LDA run on In2NbVO8 (space group P2) (remark: doubtful) finished: hole effective mass (harmonic mean over directions) = 1.221 m_e
PET-OMat-S (machine-learned potential) run on Al2STe2 (space group Imm2, no. 44) finished: formation energy = -0.6 eV atom⁻¹